{"formula": "oxygen on Pt_ML/Ru(0001) exposed to 300 L O2 at 600 K", "xc": "kinetic Monte Carlo on BEEF-vdW (VASP)", "θO [ML]": 0.00}